Simulation summary

Calculations on Ca(OH)Br (space group P63mc) with r²SCAN yield a mean Bader charge (Ca) of 1.61 e, a mean Bader charge (O) of -1.38 e, a mean Bader charge (H) of 0.57 e and a mean Bader charge (Br) of -0.79 e.
With r²SCAN, we obtain for V2RhPd2 (space group I4/mmm) a mean Bader charge (V) of 1.05 e, a mean Bader charge (Rh) of -1.07 e and a mean Bader charge (Pd) of -0.51 e.
Calculations on BaRuZn3 (space group Pm-3m) with r²SCAN yield a mean Bader charge (Ba) of 1.30 e, a mean Bader charge (Ru) of -0.93 e and a mean Bader charge (Zn) of -0.13 e.
With r2SCAN+rVV10, we obtain for bismuth (Bi) (space group No. 229) a mean Bader charge (Bi) of 0.00 e.
Calculations on YMgPt4Ga2 (space group No. 166) with r²SCAN yield a mean Bader charge (Y) of 1.87 e, a mean Bader charge (Mg) of 1.63 e, a mean Bader charge (Pt) of -1.22 e and a mean Bader charge (Ga) of 0.70 e.
Calculations on Mg2ZrIn4 (space group No. 139) with r²SCAN yield a mean Bader charge (Mg) of 1.45 e, a mean Bader charge (Zr) of 0.87 e and a mean Bader charge (In) of -0.94 e.
With r²SCAN, we obtain for KOsF8 (space group No. 129) a mean Bader charge (K) of 0.94 e, a mean Bader charge (Os) of 3.24 e and a mean Bader charge (F) of -0.52 e.
With r2SCAN+U+rVV10, we obtain for FeSb2F12 (space group No. 2) a mean Bader charge (Fe) of 1.66 e, a mean Bader charge (Sb) of 3.40 e and a mean Bader charge (F) of -0.70 e.